First-principles data

Formula; Space group; Theory; Result; expt.
MnFeSiO4; Imma; r2SCAN+U; "ρ_calc 4.70 g/cc; ΔE vs. competing phases 41 meV atom⁻¹"; MnFeSiO4 (olivine, Pnma): density = 4.249 g/cm³ (298 K, X-ray diffraction)
B3 silver fluoride; -; hybrid DFT (HSE06); calculated direct band gap 1.89 eV; AgF (Fm-3m): smallest direct gap = 4.63 eV (single crystal, direct transition at zone centre)
Rb3VSe4; Pnma; r2SCAN+rVV10; enthalpy of formation -1.27 eV atom⁻¹; -
Zn4Fe4N7; F-43m; DFT (r2SCAN); "current spin polarization along the optimal direction 0.0 %; max. AM spin splitting 0.00 eV; mean altermagnetic band splitting 0.000 eV; stabilization energy of the best altermagnetic state over the best non-altermagnetic state -0.3 meV per magnetic atom"; -
La2V2O3Se2; I4/mmm; DFT (r2SCAN); "maximum local magnetic moment 1.94 μB; saturation magnetization 0.00 T; E(lowest non-FM order) − E(FM) -369 meV per magnetic atom"; -
BaRuO4; I-42m; DFT (r2SCAN); net magnetization 0.00 μB/atom; -
La3MnFeS7; P63; DFT (r2SCAN); enthalpy of formation -1.89 eV atom⁻¹; -
Rb2PdTeO5; P2_1/m; DFT (PBE); enthalpy of formation -1.20 eV atom⁻¹; -
U2PN2; P-3m1; DFT (r2SCAN); V/N 16.5 A^3/atom; -
BaCdGe; Pnma; DFT (PBE); net magnetization 0.00 μB/atom; -
YBeScO4; Pnma; DFT (r2SCAN); "ρ_calc 4.17 g/cc; ΔE vs. competing phases 55 meV atom⁻¹; E_coh per atom 6.89 eV atom⁻¹"; -
ScSBr; P3m1; hybrid DFT (HSE06); calculated direct band gap 4.01 eV; -